Computed values

- Zn3MnS4 in P3m1: r²SCAN mean atomic volume 20.1 Å3/atom
- Sc2ICl2 in C2/m, #12: r2SCAN+rVV10 mean atomic volume 25.7 Å3/atom
- hexagonal Pd2Ge: GGA-PBE mean atomic volume 15.4 Å3/atom
- SrZrTiO5 in Pmn21, #31: r²SCAN mean atomic volume 12.9 Å3/atom